First-principles data

According to r2SCAN+rVV10, Ag2SeBr5 (space group Cmcm) has a closest Se–Br contact distance of 2.49 Å and a closest Ag–Br contact distance of 2.72 Å.

According to HSE06, monoclinic CsTlSnSe<sub>3</sub> (space group C2/m) has a theoretical band-gap energy of 2.20 eV.

According to r2SCAN+rVV10, Cs3Np2OCl10 (space group I4/mmm) has a theoretical band-gap energy of 0.42 eV.

According to r2SCAN shifted to the HSE06 gap, LaAuN (space group I4/mmm) has a n(E ⊥ c) at 589 nm of 2.70 and a n (E ∥ c, λ = 589 nm) of 3.84.

At the r2SCAN level, ScMgAu2 (space group P4/mmm) shows a formation energy per atom of -0.75 eV/atom.

According to r2SCAN, monoclinic TiV<sub>6</sub>Al<sub>2</sub> (space group C2/m) has an average QTAIM charge of Ti of 0.91 e, an average QTAIM charge of V of -0.01 e and an average QTAIM charge of Al of -0.42 e.

At the r2SCAN level, orthorhombic MgFe<sub>5</sub>Rh<sub>6</sub> (space group Immm) shows a Drude plasma energy ħΩ_p of 4.49 eV, a square root of the mean-square Fermi velocity of 4.35 ×10⁵ m/s, a product of resistivity and mean free path of 16.5 ×10⁻¹⁶ Ω m², a minimum plasma energy ħω_p of 4.42 eV, a maximum plasma energy ħω_p of 4.59 eV and a resistivity scaling figure of merit ρλ for the best axis of 14.2 ×10⁻¹⁶ Ω m².

According to r2SCAN, rhombohedral Y<sub>2</sub>Ru<sub>3</sub>Ir (space group R-3m) has a ρ × λ (worst axis) of 24.4 ×10⁻¹⁶ Ω m².

At the r2SCAN+rVV10 level, rhombohedral NaBa<sub>3</sub>TaS<sub>6</sub> (space group R-3c) shows an electron DOS effective mass of 1.6 m_0, an effective DOS N<sub>c</sub> (T = 300 K) of 5.3e+19 cm^-3, an energy separation between the two lowest conduction bands of 0.00 eV, a hole effective mass of 2.3 m_0, a m<sub>h</sub>* (DOS) of 5.0 m_0 and a N<sub>v</sub> at 300 K of 2.8e+20 cm^-3.

According to r2SCAN, orthorhombic La<sub>2</sub>IrCuGe<sub>4</sub> (space group Amm2) has an average QTAIM charge of La of 1.55 e, an average QTAIM charge of Ir of -1.25 e, an average QTAIM charge of Cu of -0.34 e and an average QTAIM charge of Ge of -0.38 e.

According to r2SCAN, orthorhombic SrZnHf<sub>2</sub>N<sub>4</sub> (space group Cmcm) has a bulk modulus B of 173 GPa.

At the r2SCAN+U level, monoclinic K<sub>2</sub>Sr<sub>2</sub>NpO<sub>6</sub> (space group C2/m) shows a V/N of 19.0 Å³ per atom.

At the r2SCAN level, AuIrS4 (space group P2/m) shows an elastic modulus c<sub>46</sub> of -11.4 GPa.

According to r2SCAN, monoclinic CuBF<sub>4</sub> (copper(I) tetrafluoroborate) (space group P2<sub>1</sub>/c) has a formation energy relative to the convex hull of 70 meV/atom, a cohesive energy (E<sub>coh</sub>) of 4.67 eV/atom and a density of 3.51 g cm⁻³.

At the r2SCAN level, hexagonal Ba<sub>3</sub>YbRuIrO<sub>9</sub> (space group P6<sub>3</sub>mc) shows a 4d orbital population per Ru atom (occupied states) of 5.6, a normalized first moment of the occupied Ru 4d projected density of states about the VBM of -4.90 eV, a 5d orbital population per Ir atom (occupied states) of 6.6, a normalized first moment of the occupied Ir 5d projected density of states about the VBM of -3.97 eV, a 2p orbital population per O atom (occupied states) of 5.0 and a normalized first moment of the occupied O 2p projected density of states about the VBM of -3.64 eV.

At the r2SCAN level, monoclinic CaPt<sub>3</sub>Si<sub>2</sub> (space group C2/m) shows an elastic modulus c<sub>11</sub> of 198 GPa, an elastic modulus c<sub>12</sub> of 135 GPa, an elastic modulus c<sub>13</sub> of 119 GPa, an elastic modulus c<sub>22</sub> of 227 GPa, an elastic modulus c<sub>23</sub> of 85.4 GPa and an elastic modulus c<sub>33</sub> of 188 GPa.

According to r2SCAN, MgPd3Al2 (space group P4/mmm) has an elastic modulus c<sub>11</sub> of 181 GPa, an elastic modulus c<sub>12</sub> of 122 GPa, an elastic modulus c<sub>13</sub> of 108 GPa, an elastic modulus c<sub>33</sub> of 167 GPa, an elastic modulus c<sub>44</sub> of 78.0 GPa and an elastic modulus c<sub>66</sub> of 74.6 GPa.

At the r2SCAN level, orthorhombic BaZr<sub>2</sub>N<sub>3</sub> (space group Immm) shows a ρ × λ (worst axis) of 33.5 ×10⁻¹⁶ Ω m².

At the r2SCAN level, monoclinic Ba<sub>2</sub>Pt<sub>5</sub>B<sub>4</sub> (space group C2/m) shows a formation energy per atom of -0.60 eV/atom.

At the r2SCAN shifted to the HSE06 gap level, Pb2As2O5 (space group P21/c) shows an energy at which direct absorption first reaches 1 per micrometre of 4.05 eV, a theoretical blueshift of the absorption onset from the bandgap of 0.17 eV, an energy at which direct absorption first reaches 10 per micrometre of 4.36 eV, a direct optical absorption coefficient α at λ = 589 nm of 0.00 per μm and a η<sub>max</sub> of an ideal 0.5 μm thick solar cell (direct transitions only) of 0.0 %.

At the r2SCAN+rVV10 level, monoclinic Pd<sub>2</sub>TiTe<sub>3</sub> (space group P2<sub>1</sub>/m) shows an elastic modulus c<sub>44</sub> of 29.6 GPa, an elastic modulus c<sub>55</sub> of 15.1 GPa, an elastic modulus c<sub>66</sub> of 14.2 GPa, an elastic modulus c<sub>15</sub> of -1.3 GPa, an elastic modulus c<sub>25</sub> of -6.6 GPa and an elastic modulus c<sub>35</sub> of -15.1 GPa.

According to r2SCAN, beta-LaNi<sub>5</sub>H<sub>7</sub> has a closest Ni–H contact distance of 1.59 Å and a closest La–H contact distance of 2.54 Å.

At the r2SCAN shifted to the HSE06 gap level, monoclinic Cs<sub>2</sub>Mg<sub>3</sub>F<sub>8</sub> (space group C2/m) shows an energy at which direct absorption first reaches 1 per micrometre of 8.19 eV, a theoretical blueshift of the absorption onset from the bandgap of 0.20 eV, an energy at which direct absorption first reaches 10 per micrometre of 9.63 eV, a direct optical absorption coefficient α at λ = 589 nm of 0.00 per μm and a η<sub>max</sub> of an ideal 0.5 μm thick solar cell (direct transitions only) of 0.0 %.

At the HSE06 level, monoclinic C<sub>27</sub>H<sub>18</sub>Br<sub>2</sub> (space group C2) shows a theoretical band-gap energy of 4.05 eV.